{"compound": "MgLi", "space_group": "Pm-3m, cubic", "system": "using the MgAg cell parameters", "method": "PET-OMAD-S (machine-learned potential)", "vL (polycrystal) [km/s]": 6.675, "speed of sound (shear waves, polycrystal) [km/s]": 3.767, "ΘD (elastic) [K]": 479.1}
{"compound": "V2HfMoSe8", "space_group": "Cmmm, orthorhombic", "method": "GGA-PBE", "total magnetic moment per atom [Bohr magnetons per atom]": 0.25}